DFT results

[DFT-PBEsol] A-type Lu2O3 (P-3m1), (0001) surface, 11.4 Å film: ionization energy = 6.47 eV
[HSE06@PBE] rhombohedral ordered In₀.₅Al₀.₅P₀.₅As₀.₅ (112̄0) (R3m), film 4.1 angstroms in thickness: ionization energy = 5.95 eV
[optB88-vdW] orthorhombic Ta₂O₅ (110) (Cmmm), film 11.1 angstroms in thickness: ionization energy = 6.49 eV
[DFT-r2SCAN] GaAl2As3 (P3m1), (11-20) surface, 10.1 Å film: ionization energy = 5.47 eV